Calculated properties

[RPBE] W impurity at the hcp Ru (20-21)[1-210] symmetric tilt GB, solute concentration per unit boundary area: 1.39 nm⁻² (remark: the same calculation in r2SCAN missed its lab check): segregation energy at the most favorable segregation site, referenced to the lowest-energy bulk Ru site (negative means segregation is favorable) = -0.19 eV